DFT results

## ScGaBr6 [Fm-3m]
LAK results
remark: doubtful
mean electron effective mass: 0.46 m_e

## Li3PO4 [I-42m, #121]
PBEsol results
mean electron effective mass: 0.61 m_e

## NaSeO4 [P-1]
r2SCAN+rVV10 results
mean electron effective mass: 0.98 m_e

## ZnBe4Te5 [I-4m2, #119]
r²SCAN results
mean electron effective mass: 0.38 m_e

## Zn2HgCdTe2Se2 [P1, #1], on the lattice of MgHgZn2Te2Se2
HSE06 results
mean electron effective mass: 0.09 m_e

## AgCN [R3m, #160], -1% biaxial strain in the (11-20) plane
GLLB-SC results
mean electron effective mass: 0.74 m_e

## Bi2SrO4 [C2/m, #12], -3% biaxial strain in the (100) plane
rev-vdW-DF2 results
mean electron effective mass: 0.60 m_e

## SnGe3Se2Te2 [R3m], -0.75% uniaxial strain along [1-100]
r2SCAN+rVV10 results
mean electron effective mass: 0.27 m_e

## C6H12N2S4 [P-1, #2], at 2 GPa
mTASK results
mean electron effective mass: 0.57 m_e

## Al6BAs7 [R3m, #160], +2.25% biaxial strain in the (0001) plane
r²SCAN results
mean electron effective mass: 0.10 m_e

## Ba2AsH [P4/nmm, #129]
r²SCAN results
mean electron effective mass: 0.30 m_e

## C4Si [R3m, #160]
r²SCAN results
mean electron effective mass: 0.43 m_e

## double perovskite NbAlSr2O6, -3% biaxial strain in the (001) plane
PBEsol results
mean electron effective mass: 0.82 m_e

## MgGeO3 [P21/m], at 2 GPa
rev-vdW-DF2 results
mean electron effective mass: 0.37 m_e

## C6H18Si2Po [C2/c, #15]
SG4 results
mean electron effective mass: 0.52 m_e

## Zn3STe2 [P3m1]
PBEsol results
remark: doubtful: the gap is so narrow that the bands may be inverted
mean electron effective mass: 0.11 m_e

## Cu3K2RbP2 [R-3m, #166]
r²SCAN results
remark: doubtful
mean electron effective mass: 0.41 m_e

## Ga2Al3BAs6 [Cm], +1.2% biaxial strain in the (010) plane
r²SCAN results
mean electron effective mass: 0.18 m_e

## cubic perovskite TaKO3
r²SCAN results
mean electron effective mass: 0.42 m_e
lab value: electron mass = 0.8 m_e (perovskite, density-of-states, Seebeck coefficient)

## Li14P2N6O3 [P-3, #147], +1.2% biaxial strain in the (0001) plane
TPSS results
mean electron effective mass: 0.61 m_e

## Bi2Sc2Sb2Te9 [Cm, #8], at 4 GPa
r2SCAN+D3(BJ) results
mean electron effective mass: 0.77 m_e

## MgHCl [P63/mmc, #194]
LDA results
mean electron effective mass: 0.38 m_e

## SbSeI [P63mc, #186]
r2SCAN+D4 results
mean electron effective mass: 6.66 m_e

## Al2InScCu4S4Se4 [C2, #5], +1% biaxial strain in the (100) plane
r²SCAN results
mean electron effective mass: 0.21 m_e

## KCsAs3 [Fmmm, #69]
r²SCAN results
mean electron effective mass: 0.52 m_e

## MgTa2O6 [P42/mnm], -1.5% uniaxial strain along [110]
HSE06 results
mean electron effective mass: 1.40 m_e

## C7H6ClN3O4S2 [P1, #1], +1.5% biaxial strain in the (001) plane
LDA results
remark: doubtful
mean electron effective mass: 4.98 m_e

## Al6GaNAs6 [Cm, #8], -1.2% uniaxial strain along [100]
PBEsol results
mean electron effective mass: 0.11 m_e

## HfLa2MgO6 [R-3, #148]
r²SCAN results
mean electron effective mass: 2.43 m_e

## TlNa2PS4 [I-42m, #121]
LDA results
remark: doubtful
mean electron effective mass: 0.88 m_e

## BaSr2MgSb2O [I4mm]
r²SCAN results
mean electron effective mass: 0.15 m_e

## Se [C2221, #20]
LDA results
remark: doubtful: it relaxed to a cell whose proportions differ from the given one's by over 8%
mean electron effective mass: 0.85 m_e